First-principles data

Crystal  Symmetry  Case  Method  Result
GeN2OSi  P21  -  PBEsol  formation energy -1.17 eV per atom
CuAu-type BiNa  -  neutral point defect Bi_i, 32-atom host supercell  WC  D(E) averaged from about 0.4 eV below to about 0.4 eV above EF 0.383 states/eV per atom